First-principles data

MgHgS2 (space group P-4m2), -2.4% biaxial strain in the (001) plane | r²SCAN | computed lowest direct band-gap energy E_dir 1.433 eV
ordered Cd0.5Zn0.5O (space group P3m1) | HSE06 | computed lowest direct band-gap energy E_dir 1.184 eV
gamma-AlLiO2, -1.6% biaxial strain in the (001) plane | PBEsol | computed lowest direct band-gap energy E_dir 4.724 eV
melilite-type ZnBa2Ge2O7 | PBE0@PBE | computed lowest direct band-gap energy E_dir 5.973 eV
orthorhombic CrNa2O4 | B3LYP (remark: doubtful) | computed lowest direct band-gap energy E_dir 4.489 eV
ordered Al0.75In0.25As (space group P-43m) | GW (G0W0 from PBE) | computed lowest direct band-gap energy E_dir 1.870 eV
Bi2LuO4Cl (space group P4/mmm) | PBEsol+D3 | computed lowest direct band-gap energy E_dir 1.419 eV
BeS (space group Fm-3m) | HSE06@PBE | computed lowest direct band-gap energy E_dir 5.429 eV